Calculated properties

According to binary-encounter-Bethe (BEB) theory on G0W0 levels//ωB97X-D3(BJ), gaseous Sb(CF3)Cl2 (name: dichloro(trifluoromethyl)antimony) (remark: not checked against measurements) has a Maxwell-averaged electron ionisation rate coefficient ⟨σv⟩ at Te = 2 eV of 2.2e-16 m³/s, a Maxwell-averaged electron ionisation rate coefficient ⟨σv⟩ at Te = 3 eV of 2.2e-15 m³/s, a Maxwell-averaged electron ionisation rate coefficient ⟨σv⟩ at Te = 5 eV of 1.6e-14 m³/s and a Maxwell-averaged electron ionisation rate coefficient ⟨σv⟩ at Te = 10 eV of 9.5e-14 m³/s.
According to binary-encounter-Bethe (BEB) theory on Hartree-Fock orbitals with an ωB97M-V threshold, gaseous PtO3 (name: platinum trioxide) (remark: not checked against measurements; its ionization threshold is unsure) has a Maxwell-averaged electron ionisation rate coefficient ⟨σv⟩ at Te = 2 eV of 7.5e-17 m³/s and a Maxwell-averaged electron ionisation rate coefficient ⟨σv⟩ at Te = 3 eV of 7.6e-16 m³/s.
According to binary-encounter-Bethe (BEB) theory on G0W0 levels//ωB97X-D3(BJ), gaseous CF2ClBr (name: bromochlorodifluoromethane) (remark: not checked against measurements) has a Maxwell-averaged electron ionisation rate coefficient ⟨σv⟩ at Te = 2 eV of 1.4e-16 m³/s, a Maxwell-averaged electron ionisation rate coefficient ⟨σv⟩ at Te = 3 eV of 1.5e-15 m³/s, a Maxwell-averaged electron ionisation rate coefficient ⟨σv⟩ at Te = 5 eV of 1.1e-14 m³/s and a Maxwell-averaged electron ionisation rate coefficient ⟨σv⟩ at Te = 10 eV of 6.5e-14 m³/s.
At the binary-encounter-Bethe (BEB) theory on G0W0 levels//ωB97X-D3(BJ) level, gaseous TeH (name: tellurium monohydride) (remark: not checked against measurements) shows a Maxwell-averaged electron ionisation rate coefficient ⟨σv⟩ at Te = 2 eV of 5.4e-16 m³/s, a Maxwell-averaged electron ionisation rate coefficient ⟨σv⟩ at Te = 3 eV of 3.3e-15 m³/s, a Maxwell-averaged electron ionisation rate coefficient ⟨σv⟩ at Te = 5 eV of 1.6e-14 m³/s and a Maxwell-averaged electron ionisation rate coefficient ⟨σv⟩ at Te = 10 eV of 6.2e-14 m³/s.
According to binary-encounter-Bethe (BEB) theory on G0W0 levels//ωB97X-D3(BJ), gaseous Mg(OH)(OtBu) (name: (tert-butoxo)(hydroxo)magnesium) (remark: not checked against measurements) has a Maxwell-averaged electron ionisation rate coefficient ⟨σv⟩ at Te = 2 eV of 4.2e-16 m³/s, a Maxwell-averaged electron ionisation rate coefficient ⟨σv⟩ at Te = 3 eV of 3.6e-15 m³/s, a Maxwell-averaged electron ionisation rate coefficient ⟨σv⟩ at Te = 5 eV of 2.4e-14 m³/s and a Maxwell-averaged electron ionisation rate coefficient ⟨σv⟩ at Te = 10 eV of 1.3e-13 m³/s.
According to binary-encounter-Bethe (BEB) theory on G0W0 levels//ωB97X-D3(BJ), gaseous Ag(dmae) (name: (2-dimethylaminoethoxo)silver) (remark: not checked against measurements) has a Maxwell-averaged electron ionisation rate coefficient ⟨σv⟩ at Te = 2 eV of 1e-15 m³/s, a Maxwell-averaged electron ionisation rate coefficient ⟨σv⟩ at Te = 3 eV of 6.3e-15 m³/s, a Maxwell-averaged electron ionisation rate coefficient ⟨σv⟩ at Te = 5 eV of 3.4e-14 m³/s and a Maxwell-averaged electron ionisation rate coefficient ⟨σv⟩ at Te = 10 eV of 1.6e-13 m³/s.
At the binary-encounter-Bethe (BEB) theory on G0W0 levels//ωB97X-D3(BJ) level, gaseous Zr(NH2)3 (name: triamidozirconium) (remark: not checked against measurements) shows a Maxwell-averaged electron ionisation rate coefficient ⟨σv⟩ at Te = 2 eV of 1.8e-15 m³/s, a Maxwell-averaged electron ionisation rate coefficient ⟨σv⟩ at Te = 3 eV of 8.1e-15 m³/s, a Maxwell-averaged electron ionisation rate coefficient ⟨σv⟩ at Te = 5 eV of 3.4e-14 m³/s and a Maxwell-averaged electron ionisation rate coefficient ⟨σv⟩ at Te = 10 eV of 1.3e-13 m³/s.
At the binary-encounter-Bethe (BEB) theory on G0W0 levels//ωB97X-D3(BJ) level, gaseous GeHMeCl (name: chlorohydrido(methyl)germanium) (remark: not checked against measurements) shows a Maxwell-averaged electron ionisation rate coefficient ⟨σv⟩ at Te = 2 eV of 3.6e-16 m³/s, a Maxwell-averaged electron ionisation rate coefficient ⟨σv⟩ at Te = 3 eV of 2.7e-15 m³/s, a Maxwell-averaged electron ionisation rate coefficient ⟨σv⟩ at Te = 5 eV of 1.7e-14 m³/s and a Maxwell-averaged electron ionisation rate coefficient ⟨σv⟩ at Te = 10 eV of 8.3e-14 m³/s.
According to binary-encounter-Bethe (BEB) theory on G0W0 levels//ωB97X-D3(BJ), gaseous Sn(iPr)(NMe2)3 (name: tris(dimethylamido)(isopropyl)tin) (remark: not checked against measurements) has a Maxwell-averaged electron ionisation rate coefficient ⟨σv⟩ at Te = 2 eV of 1.5e-15 m³/s, a Maxwell-averaged electron ionisation rate coefficient ⟨σv⟩ at Te = 3 eV of 1e-14 m³/s, a Maxwell-averaged electron ionisation rate coefficient ⟨σv⟩ at Te = 5 eV of 5.8e-14 m³/s and a Maxwell-averaged electron ionisation rate coefficient ⟨σv⟩ at Te = 10 eV of 2.9e-13 m³/s.
At the binary-encounter-Bethe (BEB) theory on G0W0 levels//ωB97X-D3(BJ) level, gaseous Ni(N2) (name: (dinitrogen)nickel) (remark: not checked against measurements) shows a Maxwell-averaged electron ionisation rate coefficient ⟨σv⟩ at Te = 2 eV of 9.5e-16 m³/s, a Maxwell-averaged electron ionisation rate coefficient ⟨σv⟩ at Te = 3 eV of 4.4e-15 m³/s, a Maxwell-averaged electron ionisation rate coefficient ⟨σv⟩ at Te = 5 eV of 1.8e-14 m³/s and a Maxwell-averaged electron ionisation rate coefficient ⟨σv⟩ at Te = 10 eV of 6.8e-14 m³/s.
According to binary-encounter-Bethe (BEB) theory on G0W0 levels//ωB97X-D3(BJ), gaseous BMe(OH)2 (name: dihydroxy(methyl)borane) (remark: not checked against measurements) has a Maxwell-averaged electron ionisation rate coefficient ⟨σv⟩ at Te = 2 eV of 7.5e-17 m³/s, a Maxwell-averaged electron ionisation rate coefficient ⟨σv⟩ at Te = 3 eV of 9e-16 m³/s, a Maxwell-averaged electron ionisation rate coefficient ⟨σv⟩ at Te = 5 eV of 7.8e-15 m³/s and a Maxwell-averaged electron ionisation rate coefficient ⟨σv⟩ at Te = 10 eV of 4.9e-14 m³/s.
At the binary-encounter-Bethe (BEB) theory on G0W0 levels//ωB97X-D3(BJ) level, gaseous SbF2Cl (name: chlorodifluoroantimony) (remark: not checked against measurements) shows a Maxwell-averaged electron ionisation rate coefficient ⟨σv⟩ at Te = 2 eV of 1e-16 m³/s, a Maxwell-averaged electron ionisation rate coefficient ⟨σv⟩ at Te = 3 eV of 1.1e-15 m³/s, a Maxwell-averaged electron ionisation rate coefficient ⟨σv⟩ at Te = 5 eV of 9.1e-15 m³/s and a Maxwell-averaged electron ionisation rate coefficient ⟨σv⟩ at Te = 10 eV of 5.5e-14 m³/s.
According to binary-encounter-Bethe (BEB) theory on G0W0 levels//ωB97X-D3(BJ), gaseous AlI3 (name: aluminium triiodide) (remark: not checked against measurements) has a Maxwell-averaged electron ionisation rate coefficient ⟨σv⟩ at Te = 2 eV of 9.4e-16 m³/s, a Maxwell-averaged electron ionisation rate coefficient ⟨σv⟩ at Te = 3 eV of 7.1e-15 m³/s, a Maxwell-averaged electron ionisation rate coefficient ⟨σv⟩ at Te = 5 eV of 4e-14 m³/s and a Maxwell-averaged electron ionisation rate coefficient ⟨σv⟩ at Te = 10 eV of 1.8e-13 m³/s.
At the binary-encounter-Bethe (BEB) theory on G0W0 levels//ωB97X-D3(BJ) level, gaseous ReO3Br (name: bromotrioxorhenium) (remark: not checked against measurements) shows a Maxwell-averaged electron ionisation rate coefficient ⟨σv⟩ at Te = 2 eV of 1.3e-16 m³/s, a Maxwell-averaged electron ionisation rate coefficient ⟨σv⟩ at Te = 3 eV of 1.5e-15 m³/s, a Maxwell-averaged electron ionisation rate coefficient ⟨σv⟩ at Te = 5 eV of 1.2e-14 m³/s and a Maxwell-averaged electron ionisation rate coefficient ⟨σv⟩ at Te = 10 eV of 7.3e-14 m³/s.
According to binary-encounter-Bethe (BEB) theory on G0W0 levels//ωB97X-D3(BJ), gaseous SiH3Cl (name: chlorosilane) (remark: not checked against measurements) has a Maxwell-averaged electron ionisation rate coefficient ⟨σv⟩ at Te = 2 eV of 1.2e-16 m³/s, a Maxwell-averaged electron ionisation rate coefficient ⟨σv⟩ at Te = 3 eV of 1.3e-15 m³/s, a Maxwell-averaged electron ionisation rate coefficient ⟨σv⟩ at Te = 5 eV of 9.9e-15 m³/s and a Maxwell-averaged electron ionisation rate coefficient ⟨σv⟩ at Te = 10 eV of 5.5e-14 m³/s.
According to binary-encounter-Bethe (BEB) theory on G0W0 levels//ωB97X-D3(BJ), gaseous TiO(OH)2 (name: dihydroxooxotitanium) (remark: not checked against measurements) has a Maxwell-averaged electron ionisation rate coefficient ⟨σv⟩ at Te = 2 eV of 1.3e-16 m³/s, a Maxwell-averaged electron ionisation rate coefficient ⟨σv⟩ at Te = 3 eV of 1.3e-15 m³/s, a Maxwell-averaged electron ionisation rate coefficient ⟨σv⟩ at Te = 5 eV of 1e-14 m³/s and a Maxwell-averaged electron ionisation rate coefficient ⟨σv⟩ at Te = 10 eV of 5.7e-14 m³/s.